First-principles data

[GFN1-xTB (tight binding)] SnSi4C5 [R3m]: shear modulus (Hill average) = 121.9 GPa, Young's modulus (Hill average) = 303.9 GPa, elastic constant C11 = 397.1 GPa, elastic constant C12 = 128.8 GPa
[DFT-PBEsol] Hf3Zr2N5 [R-3m, rhombohedral]: density of states within about 0.4 eV of the Fermi level = 0.321 states/eV per atom
[HSE06@PBE] (110) 3C-silicon carbide surface, 12.4 Å slab, dangling bonds saturated with H: calculated smallest direct gap = 2.770 eV; vs experiment: bulk SiC (3C, F-43m): smallest direct gap = 6.0 eV (298 K)
[DFT-PBEsol] (001) rock-salt lanthanum monoselenide surface, 15.3 Å thick film: calculated band gap = 0.0 eV; vs experiment: bulk LaSe (NaCl type, Fm-3m): band gap = 0 eV (a metal, no gap)